crystal	symmetry	theory	result
Ni3Zr2Sc	P4/mmm	r²SCAN	Zr quadrupolar coupling magnitude 1.31 MHz; highest ν_NQR(Zr) 0.393 MHz
ZnAuCaSr	Amm2	r²SCAN	principal component of the electric field gradient at the strontium site -2.56 ×10²¹ V/m²; asymmetry parameter of the electric field gradient at Sr 0.50; Sr quadrupolar coupling magnitude 18.9 MHz; highest ν_NQR(Sr) 3.08 MHz; principal component of the electric field gradient at the calcium site -0.86 ×10²¹ V/m²; asymmetry parameter of the electric field gradient at Ca 0.46
Na2ReH9	Pnma	HSE	calculated bandgap 6.28 eV
C20H10Cl2N2	C2/c	r2SCAN+rVV10 shifted to the HSE06 gap	calculated absorption threshold measured from the band-gap energy 0.05 eV; photon energy at which the direct absorption coefficient reaches 10 μm⁻¹ 2.88 eV; 589 nm absorption coefficient due to k-conserving transitions 0.00 per μm; ideal solar cell efficiency η (thickness L = 0.5 μm, direct absorption) 12.1 %
ZnCoFeNb	F-43m	r²SCAN	number of 4d electrons per niobium atom in filled states 4.7; mean energy of the filled niobium 4d states measured from the Fermi level -2.48 eV; number of 3d electrons per iron atom in filled states 6.9; mean energy of the filled iron 3d states measured from the Fermi level -2.00 eV; number of 3d electrons per cobalt atom in filled states 7.8; mean energy of the filled cobalt 3d states measured from the Fermi level -2.26 eV
ScY2Ca	P4/mmm	r²SCAN	absorption cross section per particle volume (C_abs/V) for a small sphere immersed in water, 400 to 700 nm 29 μm²/μm³; absorption cross section per particle volume (C_abs/V) for a small sphere immersed in water, 700 to 1350 nm 5.3 μm²/μm³
UEu2K4Ge4O16	P-1	r²SCAN	stiffness matrix element C45 4.5 GPa; stiffness matrix element C46 2.4 GPa; stiffness matrix element C56 3.1 GPa
NiSr2SbN	P4/mmm	r²SCAN	lightness (L*) 73; CIELAB a* -3; colour coordinate b* 11; CIELAB chroma 11